Simulation summary

crystal; space group; system; functional; remark; result
monoclinic Mo4SSe6Te; Pm; neutral Mo vacancy (V_Mo) (site 4 of 4), 24-atom supercell, elemental reference states; DFT (LDA); doubtful: it includes the strain energy of another functional's geometry; defect formation enthalpy ΔH_f 5.07 eV
monoclinic V2IrCoGe2 (vanadium iridium cobalt germanide); Pm; Ru incorporated on the Ir sublattice (Ru_Ir) (site 3 of 4), site fraction 1/8; DFT-r2SCAN; -; "unit-cell edge length a 6.922 angstrom; cell parameter along the b axis 3.973 angstrom; c-axis length 13.24 angstrom; mean distance between the dopant and its 8 nearest neighbours 2.472 angstrom; relative variation of the volume per atom -0.087 %"
cubic CaPtP (calcium platinum phosphide); P213; neutral N interstitial defect (N_i), 24-atom supercell, elemental reference states; mBEEF; doubtful: it includes the strain energy of another functional's geometry; defect formation enthalpy ΔH_f 0.70 eV
trigonal Y3GeTe2; P-3m1; -; DFT (LDA); -; density of states within about 0.2 eV of the Fermi energy 0.339 states/eV per atom
Sc2S2Se; Immm; P substituting for Se, 1 in 7; B1WC; doubtful: differences from other cells or methods may come from unequal k-meshes, smearings or other settings; largest on-site spin moment 0.324 μB
W2NCl8; P-1; Br substituting for Cl (site 4 of 4), 1 in 24; DFT-r2SCAN; -; density of states within about 0.4 eV of the Fermi energy 0.506 states/eV per atom
orthorhombic intermetallic HfZr5In8; Cmmm; -; DFT-r2SCAN; -; E_form -0.23 eV/atom
cubic intermetallic TaNbW2; F-43m; -; HISS; -; K_0 269 GPa
orthorhombic ScPtGe (scandium platinum germanide); Pnma; (001) surface, 7.4 Å thick layer; r2SCAN+SOC; doubtful: it includes the strain energy of another functional's geometry; E_surf 1.74 J/m^2
zinc-blende ZnS; -; Rh incorporated on the Zn sublattice (Rh_Zn), with 3.7% rhodium; DFT (LDA); -; "net spin magnetization integrated over the cell 3 μB; largest on-site spin moment 1.732 μB"
monoclinic HfTa4C3N; Cm; -; PET-OMAD-S (machine-learned potential); -; "Voigt–Reuss–Hill shear modulus 130.8 GPa; VRH Young's modulus 334.0 GPa; maximum phonon frequency at Γ (simulation cell) 681.8 cm⁻¹; ΔH_mix relative to HfTa4N4 (I4/m) and HfTa4C4 (I4/m) 3.826 meV atom⁻¹; ν_H 0.277; isotropic aggregate V_P 5.395 km/s"
monoclinic CsBiO2 (cesium bismuth oxide); C2/c; neutral Bi vacancy (V_Bi), supercell of 32 atoms; DFT-r2SCAN; -; "net spin magnetization integrated over the cell 1 μB; largest on-site spin moment 0.283 μB"